First-principles data

At the transition-state theory on HSE06//r2SCAN+rVV10 with r2SCAN+rVV10's prefactor level, a single In adatom on monolayer MoS$_{2}$ (remark: the same calculation in r2SCAN+rVV10 missed its lab check on barriers; only a scale, as the barrier is under 3 kT) shows a single-path hopping rate in the most favorable direction at 250 °C of 1.1e+11 s⁻¹ and a single-path hopping rate in the most favorable direction at 400 °C of 2.1e+11 s⁻¹.

At the transition-state theory on RPBE with r2SCAN+rVV10's prefactor level, a single Ru adatom on 1.5% biaxially tensile-strained Cu(111) (remark: not checked against measurements; only a scale, as the barrier is under 3 kT) shows a single-path hopping rate in the most favorable direction at 25 °C of 9.7e+11 s⁻¹, a single-path hopping rate in the most favorable direction at 100 °C of 1.1e+12 s⁻¹, a single-path hopping rate in the most favorable direction at 250 °C of 1.3e+12 s⁻¹ and a single-path hopping rate in the most favorable direction at 400 °C of 1.4e+12 s⁻¹.